Calculated properties

r²SCAN+rVV10 + harmonic transition-state theory on rescaled rev-vdW-DF2 geometries and vibrations predicts that outward O diffusion at Si-terminated C54 TiSi2(111) (axes a < b < c, 1.5 O atoms/nm², from its most stable site 2.15 to 4.3 Å deep to that up to 2.15 Å deep) (remark: not checked against measurements; the clean surface is partly reconstructed) has a lg(k/s⁻¹) at 200 °C of 7.5, a lg(k/s⁻¹) at 300 °C of 8.4 and a lg(k/s⁻¹) at 400 °C of 9.1. transition-state theory on r²SCAN-D4//PBE0-D3(BJ) with Lindemann falloff predicts that the gas-phase reaction Al(N(CH3)2)(C2H5)2 → AlH(N(CH3)2)(C2H5) + C2H4 (remark: the same calculation in ωB97M-V missed its lab check on main-group rates) has a log10 of the rate coefficient in s⁻¹ at 300 °C with N2 as bath gas at 100 Pa of -0.3. transition-state theory on r²SCAN-D4//PBE0-D3(BJ) with Lindemann falloff gives the gas-phase reaction cyclo[CH(SiI3)CHCHCHCH] → cyclo[CHCHCHCHCHI] + SiI2 (remark: the same calculation in ωB97M-V missed its lab check on main-group rates; the saddle lies below the separated products) a log10 of the rate coefficient in s⁻¹ at 300 °C with N2 as bath gas at 100 Pa of -7.9. transition-state theory on r²SCAN+rVV10 predicts that the reaction La-O + NH3 → La-NH2 + H-O of one molecule with one La-O bond in amorphous LaAlO3 (at one 2.59 Å bond picked as typical, with the attacked La bonded to 7 O, and the leaving O to 1 Al and 3 La at angles of 92°, 99° and 102° to the bond) (remark: not checked against measurements; a learned potential made the glass; other bonds change too; the search is unsure in glasses with a metal; a higher saddle may lie on the way; no tunnelling or back reaction) has a log10 rate coefficient (s⁻¹, molecule already at the bond, 400 °C) of 1.5, a decadic logarithm of the rate in s⁻¹, normalised per bond, with the dissolved molecules in equilibrium with 1 bar of gas at 400 °C of -9.4, a log10 rate coefficient (s⁻¹, molecule already at the bond, 900 °C) of 6.3 and a decadic logarithm of the rate in s⁻¹, normalised per bond, with the dissolved molecules in equilibrium with 1 bar of gas at 900 °C of -3.4. transition-state theory on r²SCAN+rVV10 gives the reaction Si-N + H2O → Si-OH + H-N of one molecule with one Si-N bond in amorphous hydrogenated silicon carbonitride (a-SiCN:H) containing 39 at.% hydrogen (Si36N22C28H54 model) (at one 1.77 Å bond picked as typical, with the attacked Si bonded to 1 N and 3 C, and the leaving N to 3 Si at angles of 113° and 119° to the bond) (remark: not checked against measurements; the glass is a bond-switching model; may be several orders of magnitude too high; no tunnelling or back reaction) a log10 rate coefficient (s⁻¹, molecule already at the bond, 25 °C) of -22.9 and a decadic logarithm of the rate in s⁻¹, normalised per bond, with the dissolved molecules in equilibrium with 1 bar of gas at 25 °C of -22.9. BEEF-vdW + harmonic transition-state theory on rescaled rev-vdW-DF2 geometries and vibrations predicts that outward carbon transport at the (110)-oriented tungsten surface (1.8 C atoms/nm², from its most stable site up to 2.15 Å deep to that on the surface) has a lg(k/s⁻¹) at 200 °C of 2.7, a lg(k/s⁻¹) at 300 °C of 4.6 and a lg(k/s⁻¹) at 400 °C of 5.9. transition-state theory on r²SCAN+rVV10 gives the reaction Si-N + HCl → Si-Cl + H-N of one molecule with one Si-N bond in amorphous SiOCN with 11% H (modelled as Si40O40N18C10H14) (at one 1.74 Å bond picked as typical, with the attacked Si bonded to 3 O and 1 N, and the leaving N to 1 H and 2 Si at angles of 107° and 139° to the bond) (remark: not checked against measurements; the glass is a bond-switching model; may be several orders of magnitude too high; the attacked bond doesn't fully break; no tunnelling or back reaction) a log10 rate coefficient (s⁻¹, molecule already at the bond, 25 °C) of -20.2 and a decadic logarithm of the rate in s⁻¹, normalised per bond, with the dissolved molecules in equilibrium with 1 bar of gas at 25 °C of -20.2. rev-vdW-DF2 + harmonic transition-state theory predicts that outward C diffusion at RuAl(100) (Al-terminated) (1.4 C atoms/nm², from its most stable site up to 2.15 Å deep to that on the surface) (remark: not checked against measurements) has a lg(k/s⁻¹) at 200 °C of 2.2, a lg(k/s⁻¹) at 300 °C of 4.1 and a lg(k/s⁻¹) at 400 °C of 5.5. rev-vdW-DF2 + harmonic transition-state theory gives near-surface diffusion of atomic N into the Mo(110) slab (1.8 N atoms/nm², from its most stable site on the surface to that up to 2.15 Å deep) a lg(k/s⁻¹) at 200 °C of -8.2, a lg(k/s⁻¹) at 300 °C of -4.5 and a lg(k/s⁻¹) at 400 °C of -1.9. RPBE + harmonic transition-state theory on rescaled rev-vdW-DF2 geometries and vibrations gives outward diffusive transport of O at the mixed Al–Sc termination of Al3Sc(111) (1.1 O atoms/nm², from its most stable site up to 2.15 Å deep to that on the surface) (remark: not checked against measurements) a lg(k/s⁻¹) at 200 °C of 9.1, a lg(k/s⁻¹) at 300 °C of 9.8 and a lg(k/s⁻¹) at 400 °C of 10.2. r²SCAN+rVV10 + harmonic transition-state theory on rescaled rev-vdW-DF2 geometries and vibrations predicts that N in-diffusion at Si-terminated tetragonal MoSi2(112) (1.2 N atoms/nm², from its most stable site on the surface to that up to 2.15 Å deep) (remark: not checked against measurements) has a lg(k/s⁻¹) at 200 °C of -12.7, a lg(k/s⁻¹) at 300 °C of -8.2 and a lg(k/s⁻¹) at 400 °C of -5.0. r²SCAN+rVV10 + harmonic transition-state theory on rescaled rev-vdW-DF2 geometries and vibrations predicts that near-surface diffusion of atomic B into the Rh(111) slab (1.8 B atoms/nm², from its most stable site on the surface to that up to 2.15 Å deep) (remark: not checked against measurements; the slab may have a lower magnetic state) has a lg(k/s⁻¹) at 200 °C of -1.1, a lg(k/s⁻¹) at 300 °C of 1.4 and a lg(k/s⁻¹) at 400 °C of 3.1. transition-state theory on PBE0-D3(BJ) with Lindemann falloff gives the gas-phase reaction cyclo[CHCHCHCHCHCHCHCH] → cyclo[CCHCHCCHCHCHCH] + H2 (remark: the same calculation in ωB97M-V missed its lab check on main-group rates) a log10 of the rate coefficient in s⁻¹ at 300 °C with N2 as bath gas at 100 Pa of -28.2. BEEF-vdW + harmonic transition-state theory on rescaled rev-vdW-DF2 geometries and vibrations predicts that outward Cl diffusion at Al-terminated θ-CuAl2(001) (1.4 Cl atoms/nm², from its most stable site 2.15 to 4.3 Å deep to that up to 2.15 Å deep) (remark: not checked against measurements; metastable, as a structure with a displaced host atom lies lower) has a lg(k/s⁻¹) at 200 °C of 6.5, a lg(k/s⁻¹) at 300 °C of 7.6 and a lg(k/s⁻¹) at 400 °C of 8.3. r²SCAN+rVV10 + harmonic transition-state theory on rescaled rev-vdW-DF2 geometries and vibrations predicts that indiffusion of atomic nitrogen at the nickel/silicon-terminated NiSi(111) surface (axes b < a < c, 1.3 N atoms/nm², from its most stable site up to 2.15 Å deep to that 2.15 to 4.3 Å deep) (remark: not checked against measurements; a whole plane shifted sideways, so it may depend on the slab's size) has a lg(k/s⁻¹) at 200 °C of -0.3, a lg(k/s⁻¹) at 300 °C of 2.1 and a lg(k/s⁻¹) at 400 °C of 3.7. rev-vdW-DF2 + harmonic transition-state theory predicts that inward diffusion of H at the Al(111) surface (2.0 H atoms/nm², from its most stable site up to 2.15 Å deep to that 2.15 to 4.3 Å deep, no tunneling) has a lg(k/s⁻¹) at 200 °C of 10.2, a lg(k/s⁻¹) at 300 °C of 10.7 and a lg(k/s⁻¹) at 400 °C of 11.0.